Simulation summary

r2SCAN meta-GGA run on cation-ordered wurtzite Zn₃WN₄, (001) surface, top layer 3 N, then Zn₃W, from the bulk band edges finished: electron affinity χ = 3.6 eV
r2SCAN with HSE06 band edges run on rock salt aluminum nitride, V_N finished: ε(3+/2+) − Ev = 0.74 eV, Ec − ε(3+/2+) = 5.32 eV, ε(2+/+) − Ev = 1.32 eV, Ec − ε(2+/+) = 4.73 eV, ε(+/0) − Ev = 4.80 eV, Ec − ε(+/0) = 1.25 eV
CCSD(T) embedded in RPA+ run on Al₂O₃ (aluminium oxide), V_O-mediated C_O diffusion, θ-phase, q = 0 (remark: r2SCAN's barrier changed by +0.39 eV from the smaller supercell to the larger, so it may not be converged in the cell's size; r2SCAN's value in the smaller cell, where this and the later corrections are taken, differs from the larger cell's by 0.39 eV; this method missed its lab check) finished: ΔEm ([0 1 0] direction) = 3.48 eV
HSE06 hybrid DFT run on monoclinic BaMgMnF₇ [P2₁/c, #14], (121̄) surface, top layer half a plane of F, then half a plane of F and F, from the bulk band edges finished: electron affinity χ = 5.0 eV
DD-RSH-CAM run on rhombohedral SrLaSbTe [R3m, #160], Zr_La finished: ε(+/0) − Ev = 0.91 eV, Ec − ε(+/0) = 0.01 eV
r2SCAN with HSE06 band edges run on Sr6Y2Al4O15 [C2], Sr vacancy, site 4c at 0.16 0.56 0.97 (remark: further charges may be stable) finished: 300 K emission peak width (FWHM) for capture of a CBM electron by the -1 charge state = 0.70 eV
r2SCAN meta-GGA run on orthorhombic NiCu₃ [Cmmm, #65], (110) surface, top layer NiCu, then 2 Cu and, on the other side, top layer 2 Cu, then NiCu finished: γ_avg = 1.76 J/m², tensile surface stress averaged over both faces and all in-plane directions = 2.2 N/m
r2SCAN with HSE06 band edges run on rhombohedral Sc₃GaO₆ [R3̄, #148], V_Ga, Wyckoff position 3b at (0, 0, 0.5) finished: no. of unpaired e⁻ (charge -2) = 1, no. of unpaired e⁻ (charge -3) = 0.00
r2SCAN meta-GGA run on La2Ag3InGa4 [P-4m2], (001) surface, ending in half a plane of La over Ag and, on the other side, ending in half a plane of La over Ga finished: γ_avg = 1.30 J/m², tensile surface stress averaged over both faces and all in-plane directions = -0.1 N/m
r2SCAN meta-GGA run on bcc iron [Im3̄m, #229], (211) surface, top layer Fe, then Fe finished: Δz of surface Fe (positive away from the slab center) = -0.08 Å
HSE06 hybrid DFT run on monoclinic CaTe₂O₅ [P2₁/c, #14], Teᵢ finished: ε(-/2-) − Ev = 3.14 eV, Ec − ε(-/2-) = 1.57 eV
DD-RSH-CAM run on monoclinic Ca₂LaNbO₆ [Pc, #7], Li_Ca, 2a position with (x, y, z) = (0.23, 0.25, 0.75) finished: ε(3+/2+) − Ev = 1.65 eV, Ec − ε(3+/2+) = 4.76 eV, ε(2+/+) − Ev = 1.94 eV, Ec − ε(2+/+) = 4.46 eV, ε(+/-) − Ev = 2.09 eV, Ec − ε(+/-) = 4.32 eV